Simulation summary

compound; symmetry; system; theory; remark; result
W₃NbSe₂Te₆; Pm, monoclinic; sheet, 2 layers; PBE+D3(BJ); -; electronic density of states near the Fermi level (within about 0.2 eV) 0.269 states/eV per atom
RuIr; P3̄m1, trigonal; -; LDA (VWN); -; electronic density of states near the Fermi level (within about 0.2 eV) 0.847 states/eV per atom
SrCuZnGe₂ (100); I4̄m2, tetragonal; 6.3 Å film; DFT (PBEsol); doubtful; electronic density of states near the Fermi level (within about 0.2 eV) 0.460 states/eV per atom
Ag₂NiSn (100); P4/nmm, tetragonal; 4.2 Å film; WC; -; electronic density of states near the Fermi level (within about 0.2 eV) 0.573 states/eV per atom
ordered Zr₀.₅Ti₀.₅Si (010); P2₁/m, monoclinic; 5.5 Å film; PW91; -; electronic density of states near the Fermi level (within about 0.2 eV) 0.541 states/eV per atom
Fe₂Ni (110); Cmme, orthorhombic; 4.6 Å film; DFT (r2SCAN); -; "electronic density of states near the Fermi level (within about 0.2 eV) 0.828 states/eV per atom; spin polarisation near the Fermi level -64.08 %; largest single-site spin moment (m_max) 3.009 Bohr magnetons"
CoFe; Pm-3m; (110) surface, 7.9 Å film; DFT (PBEsol); -; "electronic density of states near the Fermi level (within about 0.2 eV) 0.694 states/eV per atom; spin polarisation near the Fermi level -57.34 %; largest single-site spin moment (m_max) 2.827 Bohr magnetons"
Co₂Pt₃Ni; C2/m, monoclinic; -; DFT (PBEsol); -; "electronic density of states near the Fermi level (within about 0.2 eV) 1.094 states/eV per atom; spin polarisation near the Fermi level -63.78 %; largest single-site spin moment (m_max) 1.865 Bohr magnetons"